Computed values

Q: What does PBE+D3(BJ) give for a (100)-oriented Al5NP4 surface (Imm2) (t_film = 5.6 Å)?
A: The electron affinity (EA) is 4.89 eV.

Task: estimate the DFT-PBEsol result for the (10-10) surface of wurtzite AlN (P63mc) (13.6 Å film).
Answer: electron affinity (EA) 3.02 eV
Measurements on AlN (P63mc) find an electron affinity of 1.9 eV.

Task: estimate the LAK result for a (110)-oriented zinc-blende SiSn surface (slab thickness 12.7 Å, H-passivated).
Answer: electron affinity (EA) 3.18 eV

Q: What does DFT-PBE give for a (0001)-oriented scandium oxide surface (P-3m1) (t_film = 11.1 Å)?
A: The electron affinity (EA) is 3.05 eV.

Task: estimate the DFT (LDA) result for a sheet of Mo2SSe3 (Pmn21) (2 layers) (remark: doubtful).
Answer: electron affinity (EA) 4.65 eV

Task: estimate the DFT-PBE result for a (11-20)-oriented Ga5P2As2Sb surface (R3m) (t_film = 8.1 Å).
Answer: electron affinity (EA) 3.95 eV

Q: What does DFT-PBEsol give for neutral Se_{S} in a sheet of MoSSe (36-atom supercell) (remark: doubtful)?
A: The electron affinity (EA) is 4.29 eV.

Task: estimate the HSE03 result for a (110)-oriented β-mercury sulfide surface (F-43m) (t_film = 12.5 Å).
Answer: electron affinity (EA) 4.90 eV

Task: estimate the DFT (LDA) result for an ultrathin sheet of r-boron nitride (2-layer stack) (remark: doubtful).
Answer: electron affinity (EA) 1.76 eV
Experimentally, BN (cubic, F-43m) has an electron affinity of -0.3 eV.

Q: What does SCAN give for a (11-20)-oriented Al2AsSb surface (R3m) (t_film = 6.3 Å)?
A: The electron affinity (EA) is 5.03 eV.

Q: What does HSE06@PBE give for the (001) surface of orthorhombic BaI2 (Pnma) (16.3 Å film)?
A: The electron affinity (EA) is 2.00 eV.

Q: What does PBE+D3 give for a (010)-oriented GaAlNP surface (Cm) (t_film = 5.2 Å)?
A: The electron affinity (EA) is 3.90 eV.